a (10-10)-oriented MoGe surface in P6/mmm (10.9-Å-thick slab) was studied in DFT (PBE), where its work function Φ equals 4.25 eV.